Computed values

Formula & Symmetry & Theory & Remark & Formation energy from the elements [eV atom⁻¹] \\
\hline
NiRbCsF$_5$ & Imm2 & WC & doubtful: it includes the strain energy of another functional's geometry & -2.3 \\
EuPt2C & P6222 & PBE+U & - & -0.3 \\
MgCa$_3$Ge$_6$ & Pm & r²SCAN & - & -0.3 \\
CdPdLa$_2$Sb$_2$O$_2$ & P-4m2 & HSE & doubtful: it includes the strain energy of another functional's geometry & -1.9 \\